DFT results

beta-Ga₂O₃, gallium interstitial (Gaᵢ), charge +2, spin 1/2, about Cs symmetry, nucleus: O with 3 Ga at 1.84 to 1.94 Å, 4.53 Å from the atom with the most spin, mean of 2 alike by r2SCAN on HSE06 geometries (remark: this charge is never the stable one; in a test radical the isotropic part was over 25% off the all-electron value) => a_iso(¹⁷O) -5.43 MHz, anisotropic ¹⁷O hyperfine coupling constant b (A∥ = a + 2b) -0.30 MHz
clean Ru(0001) surface, reaction Hf(NO3)4 → HfN4O12* (with its ring open) at a full inhibitor layer of acetic acid (bound by AcOH → C2H3O2* + ½ H2; 7.6 per nm²), less one molecule per cell,, supercell area 1.57 nm², p_gas = 10 Pa by transition-state theory on r2SCAN+rVV10 (remark: not checked against measurements; from a constrained structure, not a true saddle; the top may be a constrained point on the way into the layer; with estimated vibrations) => log10 of the rate constant of the reverse reaction in s⁻¹ at 250 °C -6.1, log10 of the reaction probability at 250 °C -1.7